Computed values

film of In(101) on Ta$_{2}$C(01$\bar{1}$2)
functional: r2SCAN+rVV10
reversible work per unit area to separate the interface into two free surfaces: 2.86 J/m^2
work of adhesion (capped at twice the metal surface energy): 1.03 J/m^2
wetting angle: 0 deg
interfacial distance: 1.84 Å

orthorhombic GeSe(100)/monoclinic Ga$_{4}$GeO$_{8}$(20$\bar{1}$)
functional: r2SCAN+rVV10 with HSE06 band edges
barrier height for holes going from the film to the substrate: 4.31 eV
barrier height for electrons going from the substrate to the film: 1.40 eV

rhombohedral Bi$_{3}$Se$_{4}$(0001) on cubic CdS(111)A
functional: r2SCAN+rVV10
minimum interfacial distance: 2.62 Å
interfacial dipole energy: -0.11 eV

In$_{0.25}$Al$_{0.75}$P$_{0.125}$Sb$_{0.875}$/Al$_{0.8125}$Ga$_{0.1875}$As$_{0.125}$Sb$_{0.875}$ heterostructure (substrate: GaSb(001))
functional: HSE06 + SOC
barrier height for electrons going from the first layer to the second layer: -0.006 eV
barrier height for holes going from the first layer to the second layer: 0.044 eV
calculated bandgap of the first layer: 1.388 eV
calculated bandgap of the second layer: 1.425 eV

Ga(010) on TiO2-ended SrTiO3(001) (cubic perovskite structure)
functional: r2SCAN+rVV10
remark: this method failed a lab check: a work of adhesion's change between two substrates
reversible work per unit area to separate the interface into two free surfaces: 0.78 J/m^2
work of adhesion (capped at twice the metal surface energy): 0.78 J/m^2
wetting angle: 114 deg

hexagonal La(0001) on cubic VN(100)
functional: r2SCAN+rVV10
work per unit area to separate the interface into two free surfaces: 2.23 J/m^2
minimum interfacial distance: 2.43 Å
contact potential difference Φ(film) − Φ(substrate): -0.39 eV

Hg$_{0.3125}$Zn$_{0.4375}$Cd$_{0.25}$S/ZnSTe (Te content 37.5%) heterostructure (substrate: ZnSe(001))
functional: HSE06 + SOC
barrier height for electrons going from the first layer to the second layer: 1.035 eV
barrier height for holes going from the first layer to the second layer: -0.839 eV
calculated bandgap of the first layer: 1.835 eV
calculated bandgap of the second layer: 2.031 eV

cubic NbRh$_{3}$(110) contact to trigonal Ge$_{2}$Sb$_{2}$Te$_{5}$(0001)
functional: r2SCAN+rVV10 with HSE06 band edges
remark: this method failed a lab check: a barrier's change between two metals on one substrate
Φ$_{Bn}$: 0.50 eV
Φ$_{Bp}$: -0.17 eV